Crystal; Space group; Theory; Result
tetragonal ordered Ga₂P₀.₅Sb₀.₅Bi; I4̄2m, No. 121; PBEsol; "mass per unit volume 6.397 g/cc; average nearest-neighbor distance ⟨d_NN⟩ 2.510 Å; unit-cell parameter a 6.032 Å; c-axis lattice parameter 12.12 Å; mean bond length between the Bi site and its 4 nearest neighbours 2.698 Å"
rhombohedral Mo₆SbSe₈; R3̄, No. 148; PBEsol; "mass per unit volume 7.342 g/cc; average nearest-neighbor distance ⟨d_NN⟩ 2.538 Å; unit-cell parameter a 9.440 Å; c-axis lattice parameter 11.69 Å; mean bond length between the Se site and its 4 nearest neighbours 2.597 Å"
orthorhombic O₆SnSrZr₂; Amm2, No. 38; PBEsol; "mass per unit volume 5.625 g/cc; average nearest-neighbor distance ⟨d_NN⟩ 2.098 Å; unit-cell parameter a 8.214 Å; lattice parameter b 5.839 Å; c-axis lattice parameter 5.967 Å; mean bond length between the Sn site and its 12 nearest neighbours 2.954 Å"
Al4SbP3; P-43m; PBEsol; "mass per unit volume 2.983 g/cc; average nearest-neighbor distance ⟨d_NN⟩ 2.424 Å; unit-cell parameter a 5.642 Å; mean bond length between the Sb site and its 4 nearest neighbours 2.575 Å"